* ordered Mg<sub>0.25</sub>Cd<sub>0.5</sub>Zn<sub>0.25</sub>O (P1, #1), neutral Mg monovacancy (VMg), 32-atom supercell, referenced to the pure elements: PET-OMat-S+D3(BJ) (machine-learned potential) formation energy E<sub>f</sub> 8.49 eV
* Mg2Pt9Ag (P4/mmm), Au substituting for Mg, 1 in 8: GGA-PBEsol N(E) within ~0.4 eV of E<sub>F</sub> 0.777 states/eV per atom
* ordered RbAlSe<sub>1.5</sub>S<sub>0.5</sub> (P1, #1): HSE mass per unit volume 3.203 g/cm3, avg. NN distance r<sub>NN</sub> 2.627 angstrom, a-axis lattice constant 5.964 angstrom, b lattice parameter 7.184 angstrom, lattice parameter c 7.185 angstrom, average nearest-neighbor distance around S (CN = 2) 2.249 angstrom
* AgAuSb<sub>2</sub>Te<sub>2</sub> (Cm, #8): HSEsol+SOC average volume per atom 27.0 A^3/atom
* rock-salt BaPo (110) surface, 10.0 Å slab: sX-LDA computed electronic band gap 1.67 eV
* YHf<sub>4</sub>Co<sub>5</sub> (110) surface (P4/mmm, #123), 8.9 Å slab: MACE-MPA-0 (machine-learned potential) surface formation energy 1.48 J m⁻²
* CdZn<sub>2</sub>STe<sub>2</sub> (100) surface (I-4m2, #119), 4.2 Å slab: rMS-RPBEl ionization energy 5.01 eV
* Sr<sub>2</sub>Rh<sub>4</sub>ZnSn<sub>3</sub> (P-4m2, #115), Al atom occupying a Sn lattice site (AlSn) (5-fold site), 16.7% Al-doped: HSE N(E) within ~0.4 eV of E<sub>F</sub> 0.336 states/eV per atom
* LaSeO<sub>3</sub>F (010) surface (P2<sub>1</sub>/m, #11), 11.1 Å slab: HSE12s (remark: doubtful: the cells may differ in a second way, such as a distortion that only some of them made, so their differences needn't come from the stated change) computed electronic band gap 5.66 eV
* Ca6AlFeO2 (Fm-3m): r2SCAN-L (remark: doubtful) magnetization M 0.10 μB per atom
* Cs<sub>2</sub>SnCl<sub>3</sub>Br (100) surface (I4mm, #107), 8.2 Å slab: HSE surface formation energy 0.11 J m⁻²
* Cu<sub>3</sub>AsSe<sub>4</sub> (I-42m, #121), Ir atom occupying a Cu lattice site (IrCu) (site 2 of 2), 1 out of 12: r²SCAN N(E) within ~0.4 eV of E<sub>F</sub> 0.380 states/eV per atom
* Y<sub>6</sub>In<sub>3</sub>O<sub>2</sub> (I4/mmm, #139): MACE-MPA-0 (machine-learned potential) incompressibility 57 GPa
* FeCoPtNi (I-4m2, #119): r²SCAN computed electronic band gap 0.00 eV
* Ta<sub>3</sub>NbIr<sub>5</sub> (Imm2, #44): r2SCAN+SOC (remark: doubtful: the cells may differ in a second way, such as a distortion that only some of them made, so their differences needn't come from the stated change) N(E) within ~0.4 eV of E<sub>F</sub> 0.518 states/eV per atom
* PtAgBi<sub>2</sub> (10-10) surface (P-3m1, #164), 11.5 Å slab: BLYP (remark: doubtful: it includes the strain energy of another functional's geometry) surface formation energy 0.27 J m⁻²
* Ti<sub>3</sub>Pd<sub>7</sub> (100) surface (C2/m, #12), 20.6 Å slab: r²SCAN WF 3.55 eV
* Ga<sub>4</sub>Al<sub>2</sub>P<sub>3</sub>Sb<sub>3</sub> (P3m1, #156), neutral Ga monovacancy (VGa) (site 2 of 4), 36 atoms/cell: r²SCAN mean radial shift ⟨Δr⟩ of the defect's first neighbours (negative if inward) -0.302 angstrom, max. displacement of host atoms 0.383 angstrom
* YMn2B2 (I4/mmm), (100) surface, 5.1 Å film: HSE N(E) within ~0.2 eV of E<sub>F</sub> 0.370 states/eV per atom, spin polarization P close to the Fermi level -31.05 %, maximum site-projected spin moment 3.765 μ_B
* Zn<sub>2</sub>InSb<sub>2</sub> (10-11) surface (P-3m1, #164), 13.4 Å slab: r²SCAN WF 4.38 eV
* RuO<sub>2</sub> (100) surface (C2/m, #12), 20.7 Å slab: vdW-DF-cx N(E) within ~0.2 eV of E<sub>F</sub> 0.584 states/eV per atom
* Cs<sub>2</sub>LiCrBr<sub>6</sub> (11-20) surface (P-3m1, #164), 11.2 Å slab: r²SCAN avg. NN distance r<sub>NN</sub> 2.741 angstrom, geometric slab thickness excluding atomic radii 11.07 angstrom, shortest interatomic distance 2.483 angstrom
* TaPtSe2Te2 (Pm), sheet, 1 layer: optB88-vdW cleavage energy 0.39 J m⁻²
* Pd<sub>3</sub>Cu<sub>13</sub> (Amm2, #38), neutral Pd-on-Cu antisite (PdCu) (site 6 of 7), supercell size: 32 atoms, chemical potential limit: Pd-rich: GGA-PBEsol formation energy E<sub>f</sub> -0.10 eV